formula; system; theory; remark; initial-state O 1s binding energy relative to the average for oxygen in the defect-free film [eV]; initial-state O 1s core-level shift (CLS) from the same atom's binding energy in the pristine structure [eV]
a-In-Zn-O (cation ratio In:Zn = 1:3); "O atom (bonded to 4 Zn; 3.87 Å from the defect) at an O vacancy (charge 0; the missing O was bonded to 1 In and 3 Zn; nearest metals In at 1.7 Å, Zn at 1.8 Å, Zn at 2.1 Å, Zn at 2.5 Å and In at 3.3 Å)"; r2SCAN; "not checked against measurements; a learned potential made the glass; it may ionize in a larger cell; with the core hole its sign may differ"; -0.70; -0.10
amorphous Ga₂O₃; "O atom (bonded to 3 Ga; 3.61 Å from the defect) at interstitial H (charge -1; as a hydroxyl; nearest metals Ga at 2.4 Å, Ga at 2.5 Å, Ga at 2.7 Å, Ga at 3.3 Å and Ga at 3.3 Å)"; r2SCAN; "not checked against measurements; a learned potential made the glass; metals trap two of the electrons; includes a lasting rearrangement of the glass; without the cell's charged background, about 0.2 eV higher per unit of positive charge; with the core hole its sign may differ"; 0.14; 0.07